yttrium scandium aluminum nitride Y2Sc2AlN5 (R-3m, #166); MACE-MPA-0+D3(BJ) (machine-learned potential); bulk modulus: 189 GPa
FeSi-type RuSi; DFT-PBEsol; bulk modulus: 231 GPa
CoCaCr4O8 (F-43m); PET-OMat-S (machine-learned potential) (remark: not the ground state); bulk modulus: 156 GPa
Pt-Ga compound PtGa2 (Fm-3m, #225), in the PtSn2 lattice; DFT-PBE; bulk modulus: 12 GPa
Ga2AlP3 (P3m1); DFT (LDA); bulk modulus: 92 GPa
zinc-blende AlN; DFT-PBE; bulk modulus: 193 GPa [lab value: AlN (wurtzite, P63mc): bulk modulus = 202 GPa]
L10 ZnNi; PET-OMAD-S (machine-learned potential); bulk modulus: 161 GPa
PbSe (Fm-3m), at 4 GPa; DFT-PBE; bulk modulus: 64 GPa [lab value: PbSe (Fm-3m) at ambient pressure: bulk modulus = 54.1 GPa (298 K)]
Ba-Ru-Bi compound BaRu2Bi2 (I4/mmm, #139); MACE-MPA-0 (machine-learned potential); bulk modulus: 63 GPa
Mn6CdGaC2 (P4/mmm); SevenNet-0 (machine-learned potential); bulk modulus: 125 GPa
Sn7Se6Te (C2/m, #12); DFT (LDA); bulk modulus: 57 GPa
Al4GeO8 (C2/m); MACE-MPA-0 (machine-learned potential); bulk modulus: 169 GPa
Ag-Al compound AgAl (R-3m, #166); DFT (LDA); bulk modulus: 119 GPa
SnO2 (P3221); PET-OMat-S (machine-learned potential); bulk modulus: 14 GPa [lab value: SnO2 (cassiterite, P42/mnm): bulk modulus = 218 GPa (isothermal)]
cadmium zinc telluride Cd4ZnTe5 (R3m, #160); Stillinger-Weber (force field); bulk modulus: 45 GPa
silver ruthenium silicide AgRu3Si2 (P6/mmm, #191); SevenNet-l3i5 (machine-learned potential); bulk modulus: 195 GPa